We ran PET-OMAD-S (machine-learned potential) on La2Sn2O7 (Fd-3m) (-3% uniaxial strain along [001], other dimensions held) and found that its energy relative to the unstrained cell is 14.24 meV/atom and its uniaxial stress, positive in tension is -10.94 GPa.
We ran r2SCAN on Ti3Si4 (C2/m) and found that its formation energy is -0.33 eV per atom.
We ran PBEsol on Pb₅SnSTeSe₄ (Cm) and found that its lattice constant a is 18.78 Å, its lattice constant b is 4.313 Å, its lattice constant c is 8.623 Å, its density is 7.965 g/cm³, its mean distance to the nearest neighbour is 2.984 Å and its β of the conventional cell is 103.3 °.
We ran DD-r²SCANH on Li₂LaYS₄ (I-4m2) and found that its theoretical smallest direct gap is 3.610 eV.
We ran optB88-vdW on Mo3PtB4 (Pmmm) and found that its reflectance at 589 nm is 62.58 %, its refractive index at 589 nm is 3.209, its extinction coefficient at 589 nm is 4.073, its refractive index at 193 nm is 1.925 and its extinction coefficient at 193 nm is 2.338.
When ordered ScHf₀.₅Zr₁.₅Zn₃ (I4mm) (-2% biaxial strain in the (001) plane) is calculated with r2SCAN, the density of states within about 0.4 eV of the Fermi level is 0.679 states/eV per atom, the energy relative to the unstrained cell is 3.074 meV/atom and the mean in-plane stress, positive in tension is -1.514 GPa.
We ran r2SCAN on Sr₃V₂Se₇ (I4/mmm) (at 4.5 GPa) and found that its net magnetic moment is 0.19 μB per atom.
When NiAs-type BaO (P63/mmc) (at 16 GPa) is calculated with GLLB-SC, the mean electron effective mass is 0.48 electron masses. Measurements on BaO (phase not stated) at ambient pressure find an electron mass of 0.59 m_e (600 K, Hall mobility).
We ran rev-vdW-DF2 on AuS₂I (C222₁) and found that its lowest optical phonon at the zone centre (negative if imaginary) is 25.27 cm⁻¹.
When pyrochlore Bi₂Sn₂O₇ (+2% uniaxial strain along [110], other dimensions held) is calculated with HSE06, the theoretical smallest direct gap is 4.139 eV and the median energy of the optical transitions is 7.238 eV.
We ran PET-OMat-S (machine-learned potential) on Mn₃Sn (Fm-3m) (-1.5% uniaxial strain along [001]) (remark: not the ground state) and found that its energy relative to the unstrained cell is 0.683 meV/atom and its uniaxial stress, positive in tension is -1.088 GPa.
When AlB2-type HfB₂ is calculated with HSE06 (remark: doubtful: it includes the strain energy of another functional's geometry), the formation energy is -1.12 eV per atom. In the lab, HfB2 (P6/mmm) shows a formation enthalpy of -80 kcal/mol, or -1.16 eV/atom (298 K).
We ran r²SCAN+D3(BJ)-ATM on Ca₂YTe₃ (P-3m1) and found that its volume is 30.6 Å³ per atom.
We ran PBEsol on SrAgTeBr (P4/nmm) (on the lattice of SrAgTeCl) and found that its bulk modulus is 50 GPa.
When ordered HgSn₀.₅Si₀.₅P₂ (C2) is calculated with r2SCAN, the volume is 23.2 Å³ per atom.
We ran SevenNet-0 (machine-learned potential) on TiFe2Cd (P4/mmm) (remark: doubtful: it relaxed to a cell whose proportions differ from the given one's by over 8%) and found that its lowest optical phonon at the zone centre (negative if imaginary) is 100.1 cm⁻¹.